{"compound": "CrNi2Rh", "space_group": "P4/mmm", "method": "PBEsol", "DOS within ~0.2 eV of E_F [states/eV per atom]": 1.229, "average v_F [10⁵ m/s]": 2.411, "spin polarization around the Fermi energy [%]": 53.14, "largest local magnetic moment (spin contribution) [Bohr magnetons]": 1.811}
{"compound": "tetragonal YAg2Ga2", "space_group": "I4/mmm", "system": "P = 5 GPa", "method": "r2SCAN", "DOS within ~0.2 eV of E_F [states/eV per atom]": 0.467}